Computed values

AlCuNiSc (space group P-3m1)
functional: LDA
DOS within ~0.2 eV of E_F: 0.627 states/eV per atom

HgCd2MgTe4 (space group P3m1), 10% unlike-species pairs, P3m1 ordering
functional: BEEF-vdW
energy difference ΔE with respect to the P3m1 arrangement having 20% dissimilar-atom pairs: -0.865 meV atom⁻¹

In3Au2Sb2 (space group Fmm2)
functional: N12
DOS within ~0.2 eV of E_F: 0.424 states/eV per atom

Ga3PAs2 (space group C2/m), 50% unlike-species pairs, C2/m ordering
functional: LDA
remark: doubtful: it includes the strain energy of another functional's geometry
enthalpy of formation: -0.1 eV atom⁻¹

LiH2I (space group P21/m), (001) biaxial strain, ε = -0.75%
functional: PET-MAD-S 1.6+D3(BJ) (machine-learned potential)
energy relative to the unstrained structure: 0.276 meV atom⁻¹
half-trace of the in-plane stress tensor (compression negative): -0.318 GPa

W2Nb5 (space group I4/mmm)
functional: PET-OMat-S (machine-learned potential)
lowest optical phonon frequency at Γ (imaginary shown as negative): 49.97 cm-1

SnMn3Sc8N2 (space group Amm2), fixed Sc8SnGe3N2 cell
functional: PBEsol
DOS within ~0.4 eV of E_F: 1.039 states/eV per atom
DOS spin polarization near E_F: -30.22 %
largest local magnetic moment (spin contribution): 3.427 μB

AlGa7Te2Se6 (space group P3m1), at 6 GPa
functional: HSE06+D3
computed bandgap energy: 1.0 eV

FeBaSeO6 (space group P312), fixed BaFeTeO6 cell
functional: PBEsol
B_0: 77 GPa

TiMnCo2 (space group P4/mmm)
functional: PBEsol
lowest optical phonon frequency at Γ (imaginary shown as negative): 172.6 cm-1

In4Pt3Pd (space group Im-3m), +1.5% strain along the [110] axis, no transverse cell relaxation
functional: r2SCAN
mean nearest-neighbor separation: 2.839 angstrom
shortest bond length from In to its first coordination sphere: 2.839 angstrom
distance from In to its farthest first-shell neighbor: 2.868 angstrom

TiWCSi (space group R3m)
functional: MACE-MPA-0 (machine-learned potential)
lowest optical phonon frequency at Γ (imaginary shown as negative): 134.0 cm-1